{"formula": "trigonal SrRuTeO₆", "sg": "P312, #149", "xc": "N12", "elastic constant C44 [GPa]": 41.02, "maximum site-projected spin moment [Bohr magnetons]": 1.413, "polycrystalline Poisson's ratio ν (Hill average)": 0.303, "speed of sound (longitudinal, polycrystalline) [km/s]": 5.495, "polycrystalline transverse sound velocity [km/s]": 2.920, "θD from the mean sound velocity [K]": 403.0}
{"formula": "rhombohedral Au₂AlFeO₄ (gold aluminum iron oxide)", "sg": "R3̄m, #166", "xc": "DFT-PBEsol", "remark": "doubtful", "elastic constant C44 [GPa]": 38.90, "polycrystalline Poisson's ratio ν (Hill average)": 0.364, "speed of sound (longitudinal, polycrystalline) [km/s]": 5.240, "polycrystalline transverse sound velocity [km/s]": 2.425, "θD from the mean sound velocity [K]": 366.6}